First-principles data

Formula & System & Method & Remark & ¹⁷O HFC principal value A$_{ii}$ (lowest in magnitude) [MHz] & ¹⁷O HFC principal value A$_{ii}$ (second largest in magnitude) [MHz] & ¹⁷O A-tensor eigenvalue of largest magnitude [MHz] & Core-polarization contribution to the ¹⁷O isotropic hyperfine coupling constant [MHz] \\
\hline
monoclinic gallia & zinc substituting for gallium neighboring zinc substituting for gallium (Zn$_{Ga}$–Zn$_{Ga}$), charge -1, spin 1/2, on the Ga site with 4 O at a mean 1.84 Å and the Ga site with 4 O at a mean 1.84 Å, about Cs symmetry, nucleus: O with 1 Ga at 1.97 Å and 2 Zn at 1.99 Å, with the most spin & HSE06 & - & 63.5 & 64.8 & -316 & 109 \\
ferroelectric orthorhombic hafnium dioxide & aluminum substituting for hafnium neighboring aluminum substituting for hafnium (Al$_{Hf}$–Al$_{Hf}$), charge -1, spin 1/2, about C1 symmetry, nucleus: O with 1 Al at 2.03 Å, 2 Hf at 2.05 to 2.16 Å and 1 O at 2.23 Å, 2.23 Å from the atom with the most spin & HSE06 & this charge is never the stable one; the electron may be partly the host's own & -22.8 & -23.7 & -141 & 33.1 \\